DFT results

With DFT (r2SCAN), we obtain for Na2SiO3 in Cmc21 an elastic constant (C11) of 131 GPa, an elastic constant (C12) of 52.4 GPa, an elastic constant (C13) of 32.8 GPa, an elastic constant (C22) of 113 GPa, an elastic constant (C23) of 40.0 GPa and an elastic constant (C33) of 127 GPa.